Calculated properties

amorphous phase of InGaZnO₄ (270 K/ps quench), O atom (neighbours Ga at 1.85 Å (which has 4 O), Ga at 1.89 Å (4 O), In at 2.09 Å (5 O)), melt-quench model no. 6, without defects, 1 eV smearing, energy calibration from the experimental ZnO peak position
functional: r2SCAN with half a core hole
remark: not checked against measurements; a learned potential made the glass
peak cross-section of the O K-edge absorption (1st of 4 peaks): 1.28 Mb
peak cross-section of the O K-edge absorption (2nd of 4 peaks): 0.84 Mb
peak cross-section of the O K-edge absorption (3rd of 4 peaks): 0.58 Mb
peak cross-section of the O K-edge absorption (4th of 4 peaks): 0.60 Mb

In-Zn-O in the amorphous phase (In:Zn at. ratio 2:1), O atom (neighbours Zn at 1.96 Å (which has 4 O), In at 2.16 Å (5 O), In at 2.31 Å (5 O), In at 2.38 Å (6 O); 2.37 Å from the defect) at an O vacancy (charge +2; the missing O was bonded to 4 In; nearest metals In at 2.0 Å, In at 2.1 Å, In at 2.3 Å, In at 2.6 Å and In at 3.4 Å), 1 eV smearing, energy calibration from the experimental ZnO peak position
functional: LAK with a full core hole on r2SCAN geometries
remark: not checked against measurements; a learned potential made the glass
peak cross-section of the O K-edge absorption (1st of 3 peaks): 0.92 Mb
peak cross-section of the O K-edge absorption (2nd of 3 peaks): 0.57 Mb
peak cross-section of the O K-edge absorption (3rd of 3 peaks): 0.38 Mb

In-Zn-O in the amorphous phase (In:Zn at. ratio 5:1), O atom (neighbours In at 2.04 Å (which has 5 O), In at 2.07 Å (6 O), In at 2.11 Å (5 O)), quenched configuration 5, free of defects, after an energy-lowering rearrangement, broadening width 1 eV, measured ZnO peak used as the energy calibration standard
functional: LAK with a full core hole on r2SCAN geometries
remark: not checked against measurements; a learned potential made the glass
peak cross-section of the O K-edge absorption (1st of 4 peaks): 0.80 Mb
peak cross-section of the O K-edge absorption (2nd of 4 peaks): 0.58 Mb
peak cross-section of the O K-edge absorption (3rd of 4 peaks): 0.58 Mb
peak cross-section of the O K-edge absorption (4th of 4 peaks): 0.54 Mb

amorphous In-Ga oxide (In:Ga = 1:5), mean spectrum of 8 random O atoms, defect-free, quenched sample 2, 1 eV broadening, energy scale calibrated to ZnO's measured peak
functional: LAK with a full core hole on r2SCAN geometries
remark: not checked against measurements; a learned potential made the glass
peak cross-section of the O K-edge absorption (1st of 2 peaks): 1.15 Mb
peak cross-section of the O K-edge absorption (2nd of 2 peaks): 0.75 Mb